We ran PET-OMat-S (machine-learned potential) on Pt2PdFe9 (P4/mmm) (-1% uniaxial strain along [001]) and found that its total energy per atom referenced to zero strain is 0.051 meV per atom and its axial stress under uniaxial loading (tensile positive) is -0.184 GPa.
When cubic antiperovskite Ba$_{3}$SnO (+3% biaxial strain in the (001) plane, other dimensions held) is calculated with SCAN+rVV10, the total energy per atom referenced to zero strain is 17.39 meV per atom and the average in-plane normal stress (+ tensile, − compressive) is 2.675 GPa.
We ran SevenNet-l3i5 (machine-learned potential) on PdAl$_{2}$ (Fm$\bar{3}$m) (-1% biaxial strain in the (110) plane) and found that its total energy per atom referenced to zero strain is 0.897 meV per atom and its average in-plane normal stress (+ tensile, − compressive) is -0.900 GPa.
When ordered Cs$_{0.5}$K$_{0.25}$Rb$_{0.25}$Mg$_{0.5}$Cd$_{0.5}$Sb (Fmm2) (+2.4% uniaxial strain along [100], other dimensions held) is calculated with PBEsol, the total energy per atom referenced to zero strain is 2.914 meV per atom and the axial stress under uniaxial loading (tensile positive) is 1.109 GPa.
We ran PET-OMAD-S (machine-learned potential) on Ta$_{2}$Cr$_{3}$C$_{2}$N$_{3}$ (P3m1) (-2.25% biaxial strain in the (0001) plane) and found that its total energy per atom referenced to zero strain is 21.16 meV per atom and its average in-plane normal stress (+ tensile, − compressive) is -17.02 GPa.
We ran r2SCAN on kesterite Cu$_{2}$ZnGeTe$_{4}$ (+1% uniaxial strain along [001]) and found that its total energy per atom referenced to zero strain is 0.396 meV per atom and its axial stress under uniaxial loading (tensile positive) is 0.470 GPa.
We ran PET-OMAD-S (machine-learned potential) on Ti$_{2}$InN (R3m) (-4.5% biaxial strain in the (11-20) plane) and found that its total energy per atom referenced to zero strain is 53.86 meV per atom and its average in-plane normal stress (+ tensile, − compressive) is -14.37 GPa.
When Rb$_{4}$HfSe$_{4}$ (I$\bar{4}$2m) (+0.75% biaxial strain in the (001) plane) is calculated with MACE-MPA-0 (machine-learned potential), the total energy per atom referenced to zero strain is 0.479 meV per atom and the average in-plane normal stress (+ tensile, − compressive) is 0.199 GPa.